PBEsol run on Cd2S3Se3Zn4 (No. 156), +0.5% biaxial strain in the (10-10) plane finished: V/N = 22.6 A^3/atom
r2SCAN run on Be2Se4TeZn3 (No. 160), -3% biaxial strain in the (11-20) plane, other dimensions held finished: elastic strain energy = 20.87 meV per atom, direction-averaged in-plane stress σ_ip (positive for tension) = -5.485 GPa